First-principles data

When a (10-10)-oriented Sc3IrRh2Sn3 surface (space group P-62m, hexagonal) (6.4 Å film) is calculated with r2SCAN meta-GGA, the surface energy is 1.51 J m-2.